Relaxed structures from a DFT study of Au on Ga's site at the As core of the perfect 60° dislocation in GaAs (F-43m)

They can include metastable forms and reference structures, such as a clean host or a free molecule. Learned potentials proposed many of the starting structures, and made any amorphous part.

The defect in the dipole's cell (As288AuGa287, charge +1, net moment 1 μB), relaxed in r2SCAN:
576
Lattice="18.9511 -19.7375 -0.8986 22.6495 19.7375 0.508 0 0 16.0337" pbc="T T T"
As 24.811 -0.422 -0.202
As 23.006 -3.693 0.035
Ga 18.335 -2.867 0.024
Ga 25.314 -2.857 0.036
As 16.097 -3.742 0.11
As 20.665 -16.862 0.191
Ga 23.047 -16.038 0.173
As 23.197 -13.56 0.235
Ga 20.927 -9.443 0.229
As 20.869 -6.981 0.175
As 27.954 -6.895 0.229
Ga 16.265 -6.19 0.227
Ga 23.174 -6.156 0.159
As 30.335 -3.419 0.203
Ga 16.135 -16.045 0.253
As 16.286 -13.591 0.311
Ga 18.585 -12.74 0.259
Ga 25.544 -12.722 0.281
As 18.626 -10.281 0.265
As 25.601 -10.238 0.257
Ga 27.949 -9.409 0.3
Ga 30.299 -5.972 0.289
Ga 14.074 -9.502 0.368
As 14.018 -7.08 0.372
Ga 11.663 -3.076 0.418
As 11.783 -10.291 0.478
Ga 32.881 -2.732 0.496
As 11.19 -0.721 0.492
Ga 9.459 -6.363 0.576
As 40.457 -0.439 0.639
As 7.156 -7.053 0.694
As 9.454 -3.97 0.672
As 33.512 -0.316 0.73
Ga 35.924 0.44 0.683
Ga 5.189 -2.854 0.83
As 36.472 2.86 0.822
Ga 34.445 7.037 0.938
As 5.746 -0.433 1.014
Ga 1.242 0.434 0.995
Ga 32.142 3.965 0.996
As 32.133 6.353 1.044
Ga 8.157 0.391 1.051
As 29.905 3.106 1.135
Ga 29.812 10.275 1.142
As 8.834 2.791 1.166
Ga 27.563 7.072 1.232
As 27.522 9.492 1.243
Ga 11.358 3.493 1.319
As 11.317 6.037 1.287
As 13.659 9.467 1.295
Ga 22.977 10.287 1.345
Ga 25.336 13.594 1.316
Ga 25.443 3.747 1.42
As 18.409 6.166 1.429
As 25.313 6.191 1.354
Ga 13.655 6.95 1.354
Ga 20.715 6.993 1.414
As 20.673 9.452 1.379
Ga 16.006 10.287 1.36
As 23.033 12.742 1.367
As 16.067 12.772 1.359
Ga 18.43 13.564 1.392
As 18.631 16.026 1.448
As 25.517 16.045 1.387
Ga 21.009 16.866 1.442
As 16.254 2.853 1.509
As 23.206 2.868 1.522
Ga 18.557 3.704 1.522
As 14.454 -0.517 1.663
Ga 16.683 0.408 1.734
As 21.348 -0.428 1.794
As 28.266 -0.349 1.792
Ga 23.609 0.431 1.762
As 19.514 -3.706 2.049
Ga 21.789 -2.868 2.012
As 26.597 -3.641 2.084
Ga 14.933 -2.919 2.1
Ga 28.945 -2.759 2.136
Ga 30.27 0.903 2.07
As 17.215 -16.888 2.243
Ga 19.55 -16.025 2.202
Ga 22.042 -12.732 2.236
As 22.091 -10.262 2.235
Ga 24.414 -9.428 2.246
As 17.418 -7.006 2.232
As 24.38 -6.955 2.182
Ga 19.696 -6.163 2.172
Ga 26.709 -6.119 2.208
As 19.714 -13.563 2.255
Ga 15.192 -12.75 2.328
As 29.116 -10.301 2.32
Ga 17.486 -9.458 2.273
As 31.475 -6.874 2.322
As 15.211 -10.318 2.351
Ga 12.877 -6.309 2.396
As 12.771 -3.901 2.385
Ga 10.635 -9.534 2.504
As 10.608 -7.131 2.547
Ga 33.856 -6.114 2.46
As 34.019 -3.632 2.505
Ga 36.46 -2.861 2.56
Ga 6.07 -6.212 2.724
Ga 8.454 -3.089 2.732
As 36.987 -0.433 2.673
Ga 39.375 0.415 2.652
As 6.158 -3.779 2.817
Ga 32.577 0.727 2.775
Ga 35.471 3.777 2.843
As 35.548 6.197 2.915
As 2.285 -0.416 3.013
Ga 4.66 0.44 3.015
As 33.178 3.081 2.967
As 9.066 -0.725 3.077
As 5.207 2.87 3.097
Ga 30.998 7.105 3.072
As 30.963 9.506 3.122
Ga 7.641 3.642 3.158
Ga 28.762 3.898 3.158
As 7.755 6.133 3.184
As 28.719 6.305 3.217
Ga 10.132 6.909 3.268
As 24.112 9.457 3.341
Ga 12.486 10.334 3.279
Ga 26.393 10.303 3.264
As 26.423 12.739 3.305
As 12.659 2.72 3.369
As 26.595 2.916 3.428
As 14.875 6.135 3.383
As 21.88 6.164 3.423
Ga 17.205 6.977 3.418
Ga 24.16 7.009 3.362
As 17.178 9.452 3.373
Ga 19.509 10.269 3.382
As 19.572 12.733 3.394
Ga 21.902 13.566 3.38
As 22.1 16.023 3.439
Ga 24.435 16.889 3.402
Ga 13.137 0.26 3.546
Ga 14.983 3.652 3.466
Ga 22.036 3.71 3.511
As 19.759 2.867 3.551
Ga 27.037 0.503 3.744
As 17.874 -0.436 3.788
As 24.814 -0.424 3.806
Ga 20.142 0.423 3.763
As 23.005 -3.694 4.046
Ga 18.336 -2.871 4.034
Ga 25.314 -2.858 4.045
As 16.099 -3.743 4.119
As 20.649 -16.857 4.206
Ga 23.021 -16.015 4.202
As 23.188 -13.549 4.246
Ga 20.926 -9.449 4.237
As 20.868 -6.985 4.185
As 27.954 -6.906 4.234
Ga 16.267 -6.192 4.238
Ga 23.172 -6.156 4.169
As 30.335 -3.425 4.209
Ga 16.136 -16.045 4.262
As 16.284 -13.591 4.322
Ga 18.584 -12.742 4.268
Ga 25.546 -12.746 4.276
As 18.623 -10.283 4.274
As 25.601 -10.256 4.256
Ga 27.948 -9.424 4.302
Ga 30.297 -5.979 4.294
Ga 14.083 -9.528 4.371
As 14.032 -7.111 4.364
Ga 11.644 -3.061 4.381
As 11.125 -0.691 4.443
As 11.795 -10.324 4.471
Ga 32.881 -2.734 4.502
Ga 9.464 -6.406 4.58
As 7.153 -7.07 4.7
As 9.467 -4.019 4.677
As 40.439 -0.438 4.653
As 33.512 -0.316 4.736
Ga 35.926 0.443 4.687
Ga 5.148 -2.866 4.838
As 36.471 2.865 4.831
Ga 34.451 7.011 4.939
As 5.676 -0.443 5.048
Ga 8.078 0.335 5.012
Ga 1.209 0.443 5.027
Ga 32.141 3.957 5.003
As 29.905 3.098 5.142
As 32.134 6.344 5.05
Ga 29.811 10.259 5.149
As 8.798 2.739 5.172
Ga 27.561 7.065 5.239
As 27.518 9.484 5.25
Ga 11.321 3.453 5.314
As 11.308 6.006 5.299
As 13.653 9.452 5.304
Ga 25.324 13.582 5.325
Ga 25.443 3.743 5.427
As 18.398 6.155 5.436
As 25.311 6.186 5.361
Ga 13.646 6.931 5.363
Ga 20.707 6.984 5.421
As 20.664 9.444 5.386
Ga 16 10.277 5.369
Ga 22.969 10.279 5.352
As 23.022 12.735 5.375
As 16.063 12.764 5.368
Ga 18.425 13.559 5.402
As 25.488 16.036 5.397
As 16.237 2.84 5.515
As 23.206 2.864 5.528
Ga 18.548 3.691 5.53
As 18.626 16.022 5.458
Ga 21.002 16.863 5.457
As 14.367 -0.53 5.718
Ga 16.633 0.392 5.748
As 21.353 -0.432 5.797
As 28.267 -0.353 5.8
Ga 23.612 0.428 5.768
Ga 21.788 -2.871 6.023
As 19.511 -3.709 6.06
As 26.598 -3.645 6.09
Ga 14.942 -2.925 6.113
Ga 28.946 -2.763 6.143
Ga 30.272 0.897 6.079
Ga 19.546 -16.023 6.224
As 22.091 -10.263 6.245
Ga 24.416 -9.436 6.247
As 17.416 -7.009 6.244
As 24.382 -6.962 6.186
Ga 19.695 -6.166 6.182
Ga 26.71 -6.123 6.212
As 17.211 -16.887 6.256
As 19.713 -13.562 6.267
Ga 15.189 -12.749 6.342
Ga 22.041 -12.731 6.256
As 29.114 -10.305 6.326
Ga 17.483 -9.461 6.284
As 31.473 -6.876 6.329
As 12.791 -3.947 6.316
As 15.206 -10.315 6.371
Ga 12.884 -6.357 6.376
Ga 10.646 -9.596 6.497
As 10.628 -7.207 6.524
Ga 33.854 -6.116 6.467
As 34.016 -3.633 6.512
Ga 36.455 -2.861 6.569
Ga 6.054 -6.248 6.727
Ga 8.4 -3.187 6.702
As 36.98 -0.433 6.682
Ga 39.364 0.417 6.669
As 6.105 -3.816 6.817
Ga 32.58 0.727 6.784
Ga 35.471 3.78 6.856
As 35.544 6.202 6.933
As 2.262 -0.413 7.035
As 33.178 3.082 6.977
As 8.832 -0.783 7.073
Ga 4.627 0.453 7.053
As 5.19 2.877 7.111
Ga 30.994 7.09 7.078
As 30.961 9.488 7.128
Ga 7.621 3.643 7.156
Ga 28.76 3.889 7.165
As 7.75 6.131 7.189
As 28.715 6.295 7.224
Ga 10.127 6.904 7.273
As 24.104 9.449 7.348
Ga 12.484 10.331 7.285
Ga 26.385 10.289 7.269
As 26.407 12.723 7.313
As 12.634 2.733 7.409
As 26.593 2.911 7.436
As 14.869 6.128 7.395
As 21.878 6.16 7.429
Ga 17.204 6.971 7.427
Ga 24.158 7.003 7.369
As 17.176 9.447 7.382
Ga 19.508 10.266 7.392
As 19.57 12.73 7.403
Ga 21.9 13.564 7.391
Ga 24.432 16.888 7.426
Ga 14.992 3.646 7.484
Ga 22.037 3.707 7.517
As 22.097 16.021 7.453
As 19.761 2.864 7.556
Ga 13.19 0.333 7.689
As 17.882 -0.438 7.779
As 24.815 -0.428 7.813
Ga 20.149 0.42 7.76
Ga 27.037 0.499 7.751
Ga 18.332 -2.873 8.046
As 16.09 -3.746 8.133
As 23.008 -3.699 8.053
Ga 25.316 -2.862 8.052
As 20.652 -16.859 8.222
Ga 23.031 -16.029 8.243
Ga 20.926 -9.448 8.247
As 20.869 -6.985 8.193
As 27.954 -6.901 8.239
Ga 16.262 -6.197 8.248
Ga 23.175 -6.161 8.176
As 30.335 -3.422 8.217
As 11.016 -0.922 8.171
Ga 16.134 -16.045 8.275
As 16.284 -13.592 8.334
As 23.192 -13.556 8.261
Ga 18.584 -12.742 8.28
Ga 25.545 -12.739 8.287
As 18.624 -10.284 8.284
As 25.603 -10.251 8.262
Ga 27.948 -9.416 8.306
Ga 30.298 -5.975 8.301
Ga 11.633 -3.292 8.32
Ga 14.073 -9.513 8.388
As 14.015 -7.089 8.386
As 11.785 -10.308 8.504
Ga 32.881 -2.732 8.511
Ga 9.464 -6.558 8.551
As 9.452 -4.196 8.583
As 7.133 -7.109 8.703
As 40.432 -0.438 8.666
As 33.512 -0.316 8.746
Ga 35.925 0.443 8.699
As 36.47 2.864 8.842
Ga 5.167 -2.871 8.86
Ga 32.141 3.96 9.014
Ga 34.448 7.024 8.962
As 5.63 -0.426 9.087
Ga 1.202 0.442 9.056
Ga 7.968 0.424 9.059
As 32.132 6.347 9.062
As 8.784 2.778 9.185
As 29.905 3.102 9.153
Ga 27.555 7.051 9.247
Ga 29.795 10.228 9.155
As 11.305 6.031 9.315
As 13.655 9.46 9.312
As 27.505 9.466 9.257
Ga 25.329 13.588 9.337
Ga 11.339 3.493 9.371
Ga 25.44 3.737 9.435
As 18.408 6.163 9.443
As 25.305 6.179 9.369
Ga 13.653 6.941 9.378
Ga 20.715 6.989 9.429
As 20.67 9.448 9.395
Ga 16.004 10.281 9.378
Ga 22.975 10.283 9.362
As 23.027 12.738 9.385
As 16.063 12.768 9.376
Ga 18.426 13.561 9.411
As 25.498 16.041 9.416
As 16.256 2.853 9.528
As 23.204 2.861 9.537
Ga 18.564 3.7 9.537
As 18.622 16.023 9.467
Ga 20.996 16.864 9.468
As 14.418 -0.511 9.734
Ga 16.678 0.408 9.738
As 21.353 -0.433 9.801
As 28.267 -0.352 9.809
Ga 23.612 0.426 9.774
Ga 21.789 -2.873 10.028
As 19.512 -3.71 10.066
As 26.599 -3.644 10.099
Ga 14.918 -2.935 10.117
Ga 30.271 0.9 10.087
Ga 19.548 -16.024 10.238
As 24.384 -6.961 10.195
Ga 19.695 -6.167 10.189
Ga 26.711 -6.121 10.22
Ga 28.947 -2.761 10.152
As 17.212 -16.887 10.267
As 19.715 -13.563 10.277
Ga 22.042 -12.727 10.264
As 22.093 -10.26 10.254
As 29.117 -10.279 10.332
Ga 17.484 -9.462 10.292
Ga 24.419 -9.435 10.257
As 17.416 -7.011 10.251
As 31.476 -6.864 10.337
As 9.676 -0.933 10.267
Ga 15.188 -12.745 10.351
As 15.205 -10.311 10.379
Ga 12.865 -6.317 10.402
As 12.74 -3.894 10.38
Ga 10.638 -9.552 10.538
Ga 33.858 -6.108 10.475
As 34.018 -3.627 10.522
As 10.603 -7.152 10.581
Ga 8.558 -3.186 10.579
Ga 36.458 -2.858 10.58
Ga 6.091 -6.188 10.726
As 36.98 -0.43 10.694
Ga 39.365 0.418 10.684
As 6.212 -3.749 10.82
Ga 32.578 0.727 10.793
Ga 35.469 3.78 10.867
As 35.545 6.201 10.946
As 2.271 -0.417 11.047
As 33.177 3.081 10.987
As 5.208 2.844 11.14
Ga 30.996 7.099 11.091
As 30.96 9.5 11.142
Ga 4.667 0.383 11.184
Ga 7.624 3.659 11.185
Ga 28.761 3.895 11.176
As 7.756 6.153 11.198
As 28.717 6.301 11.235
Ga 10.134 6.941 11.29
Ga 12.491 10.349 11.293
Ga 26.4 10.309 11.277
As 26.441 12.748 11.317
As 12.673 2.793 11.436
As 26.594 2.914 11.446
As 14.891 6.16 11.406
As 21.884 6.167 11.439
Ga 17.221 6.989 11.434
Ga 24.164 7.012 11.378
As 17.186 9.462 11.39
As 24.117 9.461 11.357
Ga 19.516 10.274 11.4
As 19.575 12.737 11.411
Ga 21.903 13.567 11.4
Ga 24.427 16.893 11.439
Ga 15.013 3.68 11.492
Ga 22.041 3.713 11.526
As 22.096 16.023 11.46
As 19.765 2.869 11.568
Ga 13.245 0.379 11.67
As 17.888 -0.432 11.788
As 24.815 -0.425 11.821
Ga 20.155 0.424 11.765
Ga 27.038 0.502 11.761
Ga 18.33 -2.869 12.046
As 16.09 -3.747 12.131
As 23.008 -3.697 12.061
Ga 25.316 -2.86 12.061
As 11.177 -0.797 12.147
As 20.662 -16.862 12.229
Ga 23.043 -16.016 12.238
As 20.87 -6.984 12.201
Ga 23.175 -6.159 12.184
As 30.335 -3.42 12.227
Ga 16.133 -16.043 12.283
As 16.284 -13.589 12.341
As 23.194 -13.547 12.269
Ga 18.585 -12.74 12.287
Ga 25.549 -12.734 12.299
As 18.625 -10.282 12.292
As 25.605 -10.246 12.273
Ga 20.928 -9.446 12.255
Ga 27.95 -9.409 12.32
As 27.955 -6.896 12.251
Ga 16.262 -6.197 12.253
Ga 30.3 -5.972 12.312
Ga 14.072 -9.503 12.395
As 14.012 -7.079 12.395
Ga 11.64 -3.179 12.447
As 11.787 -10.304 12.519
Ga 32.88 -2.731 12.521
Ga 9.445 -6.365 12.596
As 7.146 -7.053 12.716
As 9.413 -3.958 12.679
As 40.44 -0.436 12.679
Ga 35.922 0.443 12.71
Ga 5.148 -2.789 12.841
As 33.508 -0.314 12.756
As 36.47 2.865 12.852
As 5.971 -0.519 12.989
Ga 32.141 3.961 13.023
Ga 34.447 7.027 12.972
Ga 1.217 0.433 13.065
As 32.133 6.35 13.073
Au 9.587 0.763 13.174
As 8.918 3.069 13.225
As 29.904 3.104 13.163
Ga 29.811 10.273 13.165
As 11.37 6.151 13.321
Ga 27.563 7.072 13.256
As 13.68 9.51 13.321
As 27.521 9.493 13.267
Ga 25.335 13.582 13.338
Ga 11.382 3.654 13.376
Ga 25.444 3.747 13.444
As 25.313 6.191 13.378
Ga 13.696 7.012 13.387
Ga 20.717 6.994 13.439
As 20.672 9.452 13.404
Ga 16.024 10.31 13.387
Ga 22.977 10.284 13.369
As 23.032 12.736 13.39
As 16.075 12.788 13.385
Ga 18.436 13.572 13.42
As 25.516 16.021 13.403
As 16.26 2.863 13.538
As 23.208 2.868 13.546
Ga 18.564 3.708 13.549
As 18.41 6.17 13.454
As 18.63 16.031 13.477
Ga 21.006 16.868 13.479
As 14.458 -0.502 13.716
As 21.354 -0.428 13.81
As 28.266 -0.349 13.819
Ga 16.696 0.421 13.757
Ga 23.614 0.431 13.782
Ga 21.787 -2.869 14.034
As 19.509 -3.706 14.072
As 26.598 -3.641 14.109
Ga 14.939 -2.921 14.12
Ga 30.269 0.903 14.101
Ga 19.549 -16.022 14.235
As 24.383 -6.958 14.205
Ga 19.694 -6.163 14.196
Ga 26.711 -6.119 14.232
Ga 28.947 -2.759 14.162
As 17.213 -16.887 14.272
As 19.717 -13.561 14.283
Ga 22.044 -12.725 14.271
As 22.093 -10.258 14.263
As 29.119 -10.27 14.349
Ga 17.484 -9.459 14.299
Ga 24.419 -9.432 14.268
As 17.416 -7.008 14.258
As 31.478 -6.86 14.349
Ga 15.188 -12.742 14.357
As 15.205 -10.307 14.385
Ga 12.874 -6.305 14.418
As 12.775 -3.888 14.428
Ga 10.632 -9.518 14.532
Ga 33.859 -6.106 14.486
As 34.019 -3.626 14.532
As 10.6 -7.11 14.575
Ga 36.458 -2.858 14.587
Ga 8.444 -3.03 14.74
As 36.98 -0.432 14.701
Ga 39.364 0.417 14.689
Ga 6.077 -6.191 14.751
As 6.153 -3.758 14.815
Ga 32.577 0.728 14.804
Ga 4.791 0.362 14.93
Ga 35.47 3.781 14.875
As 2.347 -0.422 15.03
As 33.177 3.082 14.996
As 35.546 6.203 14.953
As 5.245 2.839 15.109
Ga 30.997 7.111 15.098
As 30.962 9.515 15.148
As 9.183 -0.694 15.158
Ga 7.644 3.705 15.219
Ga 28.762 3.902 15.184
As 7.758 6.183 15.226
As 28.719 6.31 15.242
Ga 10.14 6.952 15.302
Ga 26.398 10.31 15.289
Ga 12.492 10.354 15.307
As 26.432 12.746 15.33
As 12.669 2.755 15.395
As 14.889 6.153 15.411
As 21.885 6.169 15.448
Ga 17.216 6.988 15.446
Ga 24.164 7.014 15.387
As 17.187 9.463 15.399
As 24.116 9.462 15.366
Ga 19.517 10.276 15.409
As 19.58 12.739 15.419
Ga 21.911 13.571 15.405
Ga 24.458 16.896 15.423
As 26.595 2.919 15.455
Ga 14.992 3.666 15.501
Ga 22.041 3.715 15.536
As 22.117 16.026 15.465
Ga 13.152 0.285 15.603
As 19.766 2.872 15.577
As 17.898 -0.429 15.803
Ga 20.159 0.427 15.779
Ga 27.035 0.505 15.77
